First-principles data

| Formula | Space group | Case | Functional | Result |
|---|---|---|---|---|
| Mn2N3 | Cmc21 | double counting: following, bands: pbesol, kelvin: 600 | PBEsol+DMFT at 600 K | magnetic-ion character at the poorer band edge in DMFT, set to 0 if gapless or if a wide band determines the gap 0.00 %; mean persistent Mn moment (DMFT) 1.10 μ_B |
| Cr2Cd2C | P-3m1 | double counting: fixed, bands: r2scan, kelvin: 600 | r2SCAN+DMFT at 600 K with a fixed double counting | magnetic-ion character at the poorer band edge in DMFT, set to 0 if gapless or if a wide band determines the gap 0.00 % |
| Ti3H2Se3 | P-62m | double counting: fixed, bands: r2scan, kelvin: 600 | r2SCAN+DMFT at 600 K with a fixed double counting | magnetic-ion character at the poorer band edge in DMFT, set to 0 if gapless or if a wide band determines the gap 0.00 % |
| Ir3V2O10 | P42/mnm | double counting: fixed, bands: r2scan, kelvin: 600 | r2SCAN+DMFT at 600 K with a fixed double counting | magnetic-ion character at the poorer band edge in DMFT, set to 0 if gapless or if a wide band determines the gap 0.00 % |
| Nb5Al2C3 | R-3m | - | r2SCAN+DMFT at 600 K with a fixed double counting | magnetic-ion character at the poorer band edge in DMFT, set to 0 if gapless or if a wide band determines the gap 0.00 % |
| YFe2B2 | I4/mmm | double counting: fixed, bands: r2scan, kelvin: 600 | r2SCAN+DMFT at 600 K with a fixed double counting | magnetic-ion character at the poorer band edge in DMFT, set to 0 if gapless or if a wide band determines the gap 0.00 % |
| RuRe2O6 | Pbcn | double counting: fixed, bands: r2scan, kelvin: 600 | r2SCAN+DMFT at 600 K with a fixed double counting | magnetic-ion character at the poorer band edge in DMFT, set to 0 if gapless or if a wide band determines the gap 0.00 % |
| LiPbMnTa2S5 | P3m1 | double counting: fixed, kelvin: 600 | r2SCAN+DMFT at 600 K with a fixed double counting | magnetic-ion character at the poorer band edge in DMFT, set to 0 if gapless or if a wide band determines the gap 0.00 % |
| technetium trioxide (TcO3) | Pnma | - | PBEsol+DMFT at 600 K | magnetic-ion character at the poorer band edge in DMFT, set to 0 if gapless or if a wide band determines the gap 0.00 % |
| Fe2Co3Sn | P4/nmm | - | PBEsol+DMFT at 600 K with a fixed double counting | magnetic-ion character at the poorer band edge in DMFT, set to 0 if gapless or if a wide band determines the gap 0.00 %; mean persistent Fe moment (DMFT) 2.58 μ_B |
| Co2Pd6B | Fm-3m | double counting: fixed, bands: pbesol, kelvin: 600 | PBEsol+DMFT at 600 K with a fixed double counting | magnetic-ion character at the poorer band edge in DMFT, set to 0 if gapless or if a wide band determines the gap 0.00 % |
| La2Co3Ru | C2/m | double counting: fixed, bands: r2scan, kelvin: 600 | r2SCAN+DMFT at 600 K with a fixed double counting | magnetic-ion character at the poorer band edge in DMFT, set to 0 if gapless or if a wide band determines the gap 0.00 % |